DFT results

Formula & Space group & Case & Theory & Remark & Result \\
\hline
wolframite-type MgMoO$_4$ & - & V$_\text{Mg}$ & r2SCAN with HSE06 band edges & further charges may be stable & unpaired-spin count for q = +4 0.00; unpaired-spin count for q = +3 1; unpaired-spin count for q = +2 2; unpaired-spin count for q = -2 0.00 \\
TiBi$_2$ & Fddd, #70 & dilute limit of Si doping & r2SCAN meta-GGA & it replaces Bi; with a chemical potential of 0.0 eV for the replaced atom & solution energy relative to the elemental solute 0.56 eV \\
Sr$_2$ZnP$_2$ & Ibam, #72 & Li$_\text{Zn}$ & r2SCAN+rVV10 with HSE06 band edges & - & (0/−1) level relative to the valence band maximum 0.02 eV; (0/−1) level's depth below the conduction band minimum 1.38 eV \\
NbFeP (210) & Pnma, #62 & outermost layer P, subsurface Nb & r2SCAN meta-GGA & - & γ$_{surf}$ 2.38 J/m^2 \\
MnFe$_2$Ge$_3$ & Cmmm, #65 & V$_\text{Mn}^{0}$, Mn-rich chemical potentials & r2SCAN meta-GGA & - & energy of formation with atoms fixed at their unrelaxed positions 1.19 eV; Δμ$_{tot}$ 2.5 μB \\
Ba2Cu2O5 & Pna21 & (110) surface, ending in O (out of BaO) over Cu, Ba, half a plane of O, Ba (out of BaO) and BaO, from the bulk band edges & HSE06 hybrid DFT & - & E$_{vac}$ − E$_{CBM}$ 2.21 eV \\
Zn$_2$GeSiN$_4$ & P2$_1$, #4 & V$_\text{Si}$, assuming phase equilibrium with the bulk decomposition products & r2SCAN with HSE06 band edges & further charges may be stable & defect formation energy at the valence band maximum (q = -4) 19.94 eV \\
CaP$_7$ (001) & P2$_1$/c, #14 & outermost layer CaP, subsurface 2 P, from the bulk band edges & HSE06 hybrid DFT & - & E$_{vac}$ − E$_{VBM}$ 4.98 eV \\
Sc$_6$Al$_2$O (110) & Fm$\bar{3}$m, #225 & outermost layer Sc$_2$Al$_2$O, subsurface 4 Sc and, on the other side, outermost layer 4 Sc, subsurface Sc$_2$Al$_2$O & r2SCAN meta-GGA & - & averaged surface energy E$_{surf}$ 1.54 J/m^2; mean tensile surface stress averaged over in-plane directions 1.3 N/m \\
tetragonal YNbO$_4$ (101) & - & outermost layer YO, subsurface O, O, Nb, O, O, Nb, O, O, YO and O, from the bulk band edges & r2SCAN meta-GGA & - & E$_{vac}$ − E$_{CBM}$ 1.45 eV \\
MgGa2F6 & C2/c & (010) surface, ending in 2 F over 2 F and Mg, from the bulk band edges & r2SCAN meta-GGA & - & E$_{vac}$ − E$_{CBM}$ 3.43 eV \\
Fe$_5$Si$_2$B (101) & I4/mcm, #140 & outermost layer Fe, subsurface Si & r2SCAN meta-GGA & - & directionally averaged tensile surface stress 1.4 N/m \\